First-principles data

When the band of the rock of CH3 bonded to Si (mixed with the antisymmetric Si-C stretch of CH3 bonded to Si; the 3rd highest in wavenumber of 3 such; 2 modes per cell) at the reacting site after the step O-H* + SiMe3(NMe2) → O-SiMe3* + HNMe2 on 4H-SiC(0001), with one OH on each top Si atom (1.0 nm² cell) is calculated with rev-vdW-DF2 (remark: an idealized termination; the product may have lower forms), the harmonic vibrational frequency (intensity-weighted average) is 655 cm-1.
We ran r2SCAN+rVV10 on the band of the Si-Cl stretch of Cl bonded to Si (one mode per cell) at the reacting site after the step AsCl3(g) → AsCl2* + Cl* (at the two atoms of one dimer (bare Si and bare Si)) on otherwise Cl-terminated Si(001)-2×1 (simulation cell of 2.4 nm²) (remark: the product may have lower forms) and found that its harmonic wavenumber is 547 cm-1.
When the complex formed by C at the Si position and P at the Si position (CSi–PSi) in β-N4Si3 (charge -3, C1 symmetry, local vibrational mode: the highest of 5 found about its light atoms, mainly a stretch of N-P) is calculated with HSE06 at r2SCAN's lattice (remark: the defect has a further local mode, which wasn't calculated; further local modes may be missing), the harmonic wavenumber is 1407 cm-1.
When the band of the bend of CH bonded to two C and Hf (the 6th highest in wavenumber of 6 such; 3 modes per cell) at the reacting site after the step O-H* + HfCp(NMe2)3 → O-Hf(C5H5)(NMe2)2* + HNMe2 on α-cristobalite SiO2(101) with 4.9 single silanols per nm² (1.6 nm² cell) is calculated with rev-vdW-DF2 (remark: such values missed their lab check in r2SCAN+rVV10; the product may have lower forms), the harmonic vibrational frequency (intensity-weighted average) is 792 cm-1.
When the band of the twist of NH2 bonded to Al and Hf (mixed with the wag of NH2 bonded to Al and Hf; one mode per cell) at the reacting site after the step N-H* + Hf(NMe2)4 → N-Hf(NMe2)3* + HNMe2 on saturated AlN(10-10) with one Al–NH2 bond per topmost Al and one N–H bond per topmost N (simulation cell of 0.9 nm²) is calculated with r2SCAN+rVV10 (remark: noisy force constants; the product may have lower forms), the harmonic wavenumber is 886 cm-1 and the ω_harm (D in place of H) is 648 cm-1.
When the complex formed by a vacancy on the Hf sublattice and H in an interstitial position (V_Hf–H_i) in HfO4Si (I4_1/amd) (charge -1, C1 symmetry, local vibrational mode: the 3rd highest of 3 found about its light atoms, in a phonon gap) is calculated with HSE06 at r2SCAN's lattice (remark: its lab check passed, but had no case like this; further local modes may be missing; may lie within the host's longitudinal optical band), the harmonic wavenumber is 730 cm-1.
We ran PBEsol on the band of the bend of OH bonded to two Al and Hf (the lower in wavenumber of 2 such; 2 modes per cell) at the reacting site before the step O-HfCl3* + H2O → O-HfCl2(OH)* + HCl (earlier: HfCl4 binds at O-H and loses Cl as HCl) on (0001)-oriented α-Al2O3 with a hydroxylated surface (15.3 bridging OH sites/nm²) (simulation cell of 1.4 nm²) (remark: such values missed their lab check in r2SCAN+rVV10; less sure, as it couples to atoms that were held) and found that its harmonic vibrational frequency (intensity-weighted average) is 806 cm-1.
We ran r2SCAN+rVV10 on the band of the Hf-Cl stretch of Cl bonded to Hf (mixed with the skeletal bend at Hf bonded to three Cl and three O; skeletal bend at Hf bonded to Cl and six O; one mode per cell) at the reacting site before the step O-HfCl3* + H2O → O-HfCl2(OH)* + HCl (earlier: HfCl4 binds at O-H and loses Cl as HCl) on hydroxylated (-111) surface of monoclinic HfO2 with 2.3 terminal OH/nm² and 2.3 bridging OH/nm² (simulation cell of 1.3 nm²) (remark: such values missed their lab check in r2SCAN+rVV10; less sure, as it couples to atoms that were held) and found that its harmonic wavenumber is 360 cm-1 and its ω_harm (D in place of H) is 358 cm-1.
We ran PBEsol at r2SCAN's lattice on the complex formed by an As substitutional and a N substitutional (AsC–NC) in cubic diamond (C) (charge 0, Cs symmetry, local vibrational mode: the only one found about its light atoms) (remark: further local modes may be missing) and found that its harmonic wavenumber is 1473 cm-1.
When Ta on Hf's site next to interstitial H in HfZrO4 (Pc) (polar orthorhombic phase, Hf and Zr in alternate (001) planes, charge 0, C1 symmetry, local vibrational mode: the 3rd highest of 3) is calculated with PBEsol at r2SCAN's lattice, the harmonic wavenumber is 1119 cm-1.
When H in an interstitial position (H_i) in rutile O2Sn (charge +1, Cs symmetry, local vibrational mode: the 2nd highest of 3, a bend or wag of H across its bond to O) is calculated with HSE06 at r2SCAN's lattice, the harmonic wavenumber is 1166 cm-1.
We ran r2SCAN on the complex formed by Mg at the Ga position and H in an interstitial position (Mg_Ga–H_i) in GaN (charge 0, Cs symmetry, local vibrational mode: the 4th highest of 4, mostly of atoms other than the defect's H, in a phonon gap) (remark: its lab check passed, but had no case like this) and found that its harmonic wavenumber is 428 cm-1, its wavenumber ν̃ in the harmonic approximation for ²H on the defect's H site is 418 cm-1 and its mode wavenumber in the harmonic approximation (one N 1.03 Å from the defect's H labelled as ¹⁵N rather than ¹⁴N) is 418 cm-1.